First-principles data

* PtPb4/6H-SiC (0001): DFT (r2SCAN) γ_int 1.50 J m⁻²